DFT results

RPBE//r2SCAN+rVV10 gives H-adsorbed β-Si3N4(10-10) (13.6 atoms/nm² added to the pristine surface) (1.32 nm² cell) (remark: a rebuilt layer, which a real surface needn't reach) a change in vacuum level on surface modification, aligned to the potential in the slab interior of -1.58 eV.

DFT-HSE06 predicts that Mo on Al's site in α-Al2O3 (R-3c) (charge +1, spin 1, about C1 symmetry, nucleus: Al with 6 O at 1.85 to 1.97 Å, 3.27 Å from the atom with the most spin) (remark: the isotropic part lacks core polarization) has a ²⁷Al principal hyperfine constant Aii (smallest in magnitude) of 5.76 MHz, a ²⁷Al principal hyperfine constant Aii (middle in magnitude) of 5.97 MHz and an aluminum-27 A-tensor principal value with the largest magnitude of 8.28 MHz.

DFT-r2SCAN gives F at the coincidence interface of Cu(111) with Ta-terminated rock-salt TaN(111) (substituting on the most open Cu site, one solute atom per 0.72 nm², matched at 13:9 surface cells, rotated by 13.9°, TaN strained by -2.3% and -2.3%) (remark: not checked against measurements; an idealized interface, with no sites tried inside the TaN; the partner has distorted; the solute relaxes over 1 Å off that site) an E_seg vs. substitutional solute in bulk Cu (E_seg < 0: segregation favored) of -1.06 eV.

r2SCAN+rVV10 predicts that the reaction Zr(PMe3)2* + 4 F* → Zr vacancy + ZrF4(PMe3)2(g) at a top Zr atom (originally bonded to 6 F) on amorphous ZrF4 (1.39 nm² cell) (remark: not checked against measurements; a state may be metastable; one site of one small amorphous model) has a desorption energy of the etching product of 3.79 eV.

B3LYP-D4/C-PCM with no outer waters gives [Fe(C9H6NO)(H2O)4]²⁺ in aqueous solution (octahedral, sextet, ligand bound by 1 phenolic O and 1 ring N; ligand, in any protonation state: 8-hydroxyquinolinate) (remark: a ligand is largely a radical, so the oxidation state is only formal) a d(O–H) of the most positively charged hydrogen of 0.972 angstrom, a vibrational zero-point energy of 597.0 kJ/mol and a CN of Fe of 6.

r2SCAN+rVV10 gives the band of the O-H stretch of weakly hydrogen-bonded OH bonded to Si (the lower in wavenumber of 2 such; 3 modes per cell) at the reacting site before the step O-H* + Hf(OiPr)4 → O-Hf(OiPr)3* + iPrOH on α-cristobalite SiO2(101) with 4.9 single silanols per nm² (1.6 nm² cell) (remark: such values missed their lab check in r2SCAN+rVV10) an intensity-weighted mean harmonic frequency of 3696 cm^-1 and a harmonic wavenumber with deuterium substituted for hydrogen of 2692 cm^-1.

r2SCAN+rVV10 predicts that one triplet O2 molecule in a-Al3O3N (at one cell's bottleneck, centred 1.08 Å from the nearest atom of the undisturbed glass, closest contact O to Al 2.01 Å) (remark: not checked against measurements; a learned potential made the glass; bonds of the glass change; the search can miss sites where the gas takes an electron or reacts; for the intact gas, which may also react with the glass; the gas is partly an ion, which semilocal DFT favours; some of the gas's spin passes to the glass; the barrier is only a lower bound for its path) has an activation energy for permeation, from the gas phase to the top of the easiest path through the glass of 3.52 eV, a diffusion activation energy ED (maximum along the most favourable pathway through the glass, measured from the most stable site) of 1.75 eV and a ΔE_ZPE for the barrier to permeation of 0.05 eV.

rev-vdW-DF2 gives the Ti(CH3)Cl3* + H* → Ti(CH3)Cl2* + HCl* step on Al-terminated Al3Ti(110) bearing a H precoverage of 17.1 atoms per nm² (1.4 nm² cell) (remark: the barrier may be too high, as the path starts above the reactants' lowest state; the surface itself rearranges; the layer rearranges into a higher form than its reference, and a lower one may exist; the search may have missed a lower arrangement of the layer; a lower path, on which other bonds change too, may exist) a dTS(Ti-Cl), breaking bond of 3.83 angstrom, a Cl-H separation at the saddle point for the nascent bond of 1.35 angstrom, a magnitude of the TS imaginary frequency with the slab atoms held fixed of 21 cm^-1, a Bader charge on the adsorbate in the transition state (net) of -1.23 e and a ZPVE correction to the forward barrier height of 0.01 eV.

HISS gives O vacancy with added Se near the amorphous SiO2/amorphous InGaZnO4 interface (1.3 Å into the amorphous InGaZnO4 from interface 1) (remark: one site in one model; includes a wider rearrangement of the stack; not checked against measurements) a binding energy of Se relative to a free Se atom (positive if bound), charge state +1 before and after binding of 2.52 eV, a binding energy of Se relative to a free Se atom (positive if bound), charge state 0 before and after binding of 2.92 eV and an E_bind of Se (isolated-atom reference, positive = stable against loss of the atom), EF at the amorphous InGaZnO4 CBM of 2.92 eV.

DFT-r2SCAN gives Ti substituting for Ni at the Σ5 (210)[001] symmetric tilt grain boundary in CsCl-type NiAl (substituting for Ni 0.3 Å from the boundary plane, one solute atom per 0.73 nm²) (remark: not checked against measurements) a bulk-to-segregation-site energy difference for the solute, substitutional in bulk NiAl as reference (negative = exothermic segregation) of -1.09 eV.

rev-vdW-DF2 predicts that the sublimation In2(C4H11OSi)2(CH2SiMe3)4(s) → In2(C4H11OSi)2(CH2SiMe3)4(g) (C4H11OSi has SMILES C[Si](C)(C)C[O-], CH2SiMe3 has SMILES C[Si](C)(C)[CH2-]) (molecular crystal, space group P-1, 2 formula units per primitive cell, hypothetical packing copied from the Ga analogue) (remark: this method missed its lab check on differences between like compounds; probably too high, as the crystal has no thermal expansion or disorder; a very soft mode may overstate the entropy and pressure) has an entropy change from crystal to vapour at 298 K and a pressure of 1 bar of 311 J/(mol K).

RPBE predicts that TiB2 (P6/mmm) (AlB2-type structure, in tension along [0001], other stresses relaxed) has a true stress at 15% tensile strain of 43.9 GPa, a true stress at 17.5% tensile strain of 47.9 GPa, a true stress at 20% tensile strain of 51.0 GPa, a true stress at 22.5% tensile strain of 53.6 GPa and a true stress at 25% tensile strain of 55.6 GPa.

PBEsol on HSE06 geometries gives a tungsten-on-aluminum substitution in AlN (aluminium nitride) (charge +2, spin 1/2, about Cs symmetry, nucleus: Al with 4 N at 1.85 to 1.99 Å, 3.05 Å from the atom with the most spin, mean of 2 alike) an aluminum-27 nuclear quadrupole coupling eQV_zz/h of 11.8 MHz and a net unpaired spin inside the atomic Voronoi polyhedron of 0.005 electrons.

r2SCAN+rVV10//rev-vdW-DF2 gives the reaction MoH2Cp2(g) + 3 SiH2I2(g) → MoSi2(s) + SiI2(g) + 5 C2H2(g) + 2 H2(g) + 4 HI(g) (remark: this method missed its lab check, putting depositions too far uphill) an electronic energy change of the reaction, ΔE of 13.93 eV, a free energy change of the reaction at 200 °C, 1 bar of each gas of 7.59 eV, a free energy change of the reaction at 300 °C, 1 bar of each gas of 6.41 eV and a free energy change of the reaction at 400 °C, 1 bar of each gas of 5.23 eV.

optB88-vdW on rev-vdW-DF2 geometries gives an ordered monolayer of the phosphonic acid C8H19O3P (R-PO(OH)2 → RPO3H* + ½ H2, R = octyl) on adsorbate-free Cu(110) surface (4.46 molecules per nm², 2 per cell) (remark: not checked against measurements; a thicker slab binds a little more weakly) a ΔE_rxn per molecule (vs uncoated surface + gas, negative if favourable) of -2.97 eV.

DFT-r2SCAN gives Co diffusion along the Cu(111)/N-terminated TiN(111) coincidence interface (matched at 4:3 surface cells, rotated by 30°, TiN strained by -2.4% and -2.4%) (remark: this method missed its lab check; an idealized interface) an Em of the substitutional Co–Cu vacancy pair along [-101] of 0.80 eV and an Em of the substitutional Co–Cu vacancy pair along [1-21] of 0.80 eV.

DFT-r2SCAN predicts that a missing gallium atom next to antisite zinc on the gallium sublattice in InGaZnO4 (indium gallium zinc oxide) (P2/m) (with its cations ordered, net spin 1 μB at charge -1 and 0 μB at charge -2) (remark: one charge is never the lowest (negative U); the spin is unsure; the pair isn't bound at some charges; one vibration describes it poorly; from an extrapolated curve; such values missed their lab check) has a Huang–Rhys factor in charge state -1, starting from the geometry of charge state -2 of 46.

HSE06 on r2SCAN geometries predicts that an O atom (bonded to 3 Ga; 2.87 Å from the defect) at interstitial H (charge -1; as H on metal; nearest metals Ga at 1.5 Å, Ga at 2.4 Å, Ga at 2.8 Å, Ga at 3.1 Å and Ga at 3.3 Å) in amorphous indium gallium zinc oxide with an atomic ratio of In:Ga:Zn = 2:3:1 (remark: such values missed their lab check; a learned potential made the glass; usually not the lowest form at this charge; includes a lasting rearrangement of the glass) has a C_Q(¹⁷O) of 5.93 MHz.

HSE06 (partly with r2SCAN force constants) + T-matrix gives a titanium interstitial in 3C-carborundum (charge +4) (remark: not checked against measurements; the defect's scattering is probably a little low; a charged defect's resonance can depend on the cell's size; from a small supercell, whose images affect the defect strongly) a first (lowest) phonon-scattering resonance frequency, from phase shifts, whether sharp or broad of 7.8 THz.

DFT-HSE06 predicts that a bismuth-on-silicon substitution in sinoite (disilicon dinitride oxide) (charge 0, spin 1/2, about C1 symmetry, nucleus: Si with 1 O at 1.63 Å and 3 N at 1.72 to 1.73 Å, 1.63 Å from the atom with the most spin) has a net unpaired spin inside the atomic Voronoi polyhedron of -0.004 electrons, a l = 0 projected spin population in the atom's PAW sphere of -0.002 electrons, a l = 1 component of the spin population in the atom's PAW sphere of -0.002 electrons and an integrated d spin density inside the atomic PAW sphere of 0.001 electrons.

rev-vdW-DF2 gives Si3H8 adsorbed on Si-terminated C54-TiSi2(111) precovered with 3.9 (Cp) per nm² (1.82 nm² cell) (remark: this method missed its lab check on clean surfaces; it may split as it lands; an adsorbed state may be short-lived; the layer has a lower arrangement that the search missed; the clean surface's cell may differ in width; it binds differently on the clean surface) an E_ads − E_ads(clean surface), positive if weaker of 0.35 eV.

PBEsol ΔSCF on r2SCAN+rVV10 geometries gives a surface In atom (bonded to 5 O, and to S of the adsorbate; 1.2 Å below the adsorbate-free surface's top heavy atom) beside intact adsorbed EtSH on bare bixbyite In2O3(111) (coverage 0.56 per nm²) (remark: its lab check passed, but had no case like this; at best metastable, as a reacted form is lower) an indium 3d5/2 core-electron binding energy shift (ΔCEBE) from the same level in the substrate of 0.22 eV.

HSE06 ΔSCF on r2SCAN+rVV10 geometries gives a surface O atom (bonded to O and 3 Hf; 4.7 Å below the adsorbate-free surface's top heavy atom; one of 2 alike) beside reacted F2 (split into 2 × F (on Hf)) on amorphous HfO2 with 6.7 F atoms/nm² (coverage 0.84 per nm²) (remark: its lab check passed, but had no case like this; one small patch, and a learned potential made the glass; the surface is metastable, as it has a lower form; other products may be lower; less sure, as electrons probably drifted into a level that the hole pulls down) an O 1s binding energy (referenced to the vacuum level of the adsorbate-free surface, calibrated to one measured line) of 538.26 eV and an oxygen 1s core-electron binding energy shift (ΔCEBE) from the same level in the substrate of 2.63 eV.

DFT (LDA) predicts that polar orthorhombic (Pca21) ZrO2 with In on 6.25% of the cation sites and compensating vacancies on 1.56% of the O sites ((111) film at +2% biaxial strain, one quasi-random Zr30In2O63 cell, uniform polarization reversal through the tetragonal structure) (remark: the same calculation in r2SCAN+rVV10 missed its lab check; probably an upper bound; real films switch at far lower fields) has an intrinsic coercive field from the maximum slope of the switching path, forward of 6.7 MV/cm and an intrinsic coercive field from max. dE/dP along the path, backward switching of 6.6 MV/cm.

HSE06 ΔSCF on r2SCAN geometries predicts that an O atom (neighbours Ga at 1.83 Å (which has 4 O), Zn at 1.95 Å (4 O), Zn at 1.96 Å (4 O); 3.17 Å from the defect) at an O vacancy holding one H (charge -1; as H on metal; the missing O was bonded to 2 Ga and 1 Zn; nearest metals Ga at 1.8 Å, Ga at 1.8 Å, Zn at 2.4 Å, Zn at 3.0 Å and Zn at 3.3 Å) in amorphous Ga-Zn oxide (Ga:Zn = 1:1) (remark: not checked against measurements; a learned potential made the glass; metals trap two of the electrons; without the cell's charged background, about 0.2 eV higher per unit of positive charge) has an O 1s chemical shift in binding energy, referenced to the average of all O sites in the defect-free film of -0.57 eV.

LAK on r2SCAN geometries gives an O atom (neighbours Ga at 1.82 Å (which has 4 O), In at 2.11 Å (5 O), In at 2.35 Å (5 O); 2.78 Å from the defect) at interstitial H (charge -1; as H on metal; nearest metals Ga at 1.6 Å, Ga at 2.1 Å, In at 3.1 Å, Ga at 3.3 Å and Ga at 3.4 Å) in amorphous In-Ga-Zn oxide (In:Ga:Zn = 1:4:1) (remark: such values missed their lab check; a learned potential made the glass; usually not the lowest form at this charge; includes a lasting rearrangement of the glass) a C_Q(¹⁷O) of 4.62 MHz and a quadrupolar asymmetry of 0.54.

RPBE on r2SCAN+rVV10 geometries gives a metal-ferroelectric-metal stack of (001)-oriented P4mm KNbO3 and Ir(001) electrodes at zero bias (16 cation planes thick, ending in NbO2 below and KO above, fcc Ir strained to fit the film, abrupt single-domain model, polarized toward the top interface, reached by spontaneous reversal from the opposite polarity) (remark: the same calculation in HSE06 missed its lab check; sensitive to the k-mesh; a band edge is near the Fermi level in r2SCAN+rVV10, so carriers may spill into the film) an electron barrier Φe at the interface with negative bound polarization charge of 0.15 eV, an n-type Schottky barrier with polarisation pointing towards the interface of -0.14 eV, a hole SBH at the interface on the tail side of the polarization vector of 1.50 eV and a Schottky barrier for holes ΦBp (P toward the contact) of 1.78 eV.

r2SCAN molecular dynamics predicts that one impact of a neutral 50 eV Ar atom on adsorbate-free Mo(110) (incident at 75° from the normal, on a line that passes 1.83 Å from Mo at the top and 1.43 Å from Mo at the top, slab at 0 K, depths below the host's highest atom, negative above it) (remark: one trajectory, not a mean) has a kinetic energy (KE) of the bombarding particle after 26 fs of 49.79 eV, a kinetic energy (KE) of the bombarding particle after 30.2 fs of 49.69 eV, a kinetic energy (KE) of the bombarding particle after 63.9 fs of 47.41 eV, a kinetic energy (KE) of the bombarding particle after 76.9 fs of 45.68 eV, a kinetic energy (KE) of the bombarding particle after 89.9 fs of 47.08 eV and a kinetic energy (KE) of the bombarding particle after 119.9 fs of 48.49 eV.

HSE06 on r2SCAN geometries gives an O atom (bonded to 2 In and 2 Ga at 1.89 to 2.43 Å) in amorphous indium-gallium oxide (1:2 In:Ga) (defect-free, quenched sample 3) (remark: such values missed their lab check; a learned potential made the glass; the sign means little, as η is near 1) a C_Q(¹⁷O) of 2.29 MHz.

HSE06 on r2SCAN+rVV10 geometries predicts that wurtzite-structure MgO with 4 of its Mg atoms replaced by Zn, 16 formula units per cell (one quasi-random cell, stress-free) (remark: not checked against measurements; the wurtzite cell's phonons weren't tested) has a relative energy with respect to the NaCl-type structure of 47.7 meV per formula unit.

r2SCAN+rVV10 predicts that polar orthorhombic (Pca21) HfO2 with Gd on 6.25% of the cation sites and compensating vacancies on 1.56% of the O sites ((111) film at -2% biaxial strain, one quasi-random Hf30Gd2O63 cell, uniform polarization reversal through the tetragonal structure) (remark: this method missed its lab check; real films switch at far lower fields) has an intrinsic coercive field from the maximum slope of the switching path, forward of 8.2 MV/cm and an intrinsic coercive field from max. dE/dP along the path, backward switching of 9.8 MV/cm.

ωB97M-V/SMD//B3LYP-D4 with 12 explicit outer waters gives the [WOF(OH)4]²⁻ anion in water (octahedral, doublet) a net intrinsic atomic orbital charge of the outer-sphere water molecules of -0.61 e.